DFT results

Task: estimate the r2SCAN ΔSCF on r2SCAN+rVV10 geometries result for a Hf atom (in C3H8HfN; bonded to N, and to 3 O of the surface) of the adsorbed product of the step O-H* + (O)2Hf(NEtMe)2* → (O)3Hf(NEtMe)* + HNEtMe (earlier: Hf(NEtMe)4 binds at O-H and loses NEtMe as HNEtMe, then the grafted group loses NEtMe as HNEtMe to another O-H) on hydroxylated m-HfO2(-111) slab with 2.3 singly coordinated and 2.3 bridge-bonded OH groups per nm² of surface (surface coverage 0.76 nm⁻²) (remark: its lab check passed, but had no case like this; its calibration, in a metal, may not carry over; the product may have lower forms; less sure for a transition metal in a compound).
Answer: Hf 4f7/2 XPS binding energy referred to the vacuum level of the surface before adsorption and calibrated to a single measured peak 20.86 eV